Computed values

Crystal & Space group & Method & Result \\
\hline
NbO$_{2}$I & Ama2 & HSE06 & computed VBM–CBM gap 1.6 eV \\
NaMgPd$_{2}$ & P4/mmm & GGA-PBE & formation energy -0.4 eV atom⁻¹ \\
stannous sulfate & P2$_{1}$/m & r2SCAN+rVV10 & computed VBM–CBM gap 4.3 eV \\
NaRhS2 & R3m & r²SCAN & formation energy -0.9 eV atom⁻¹ \\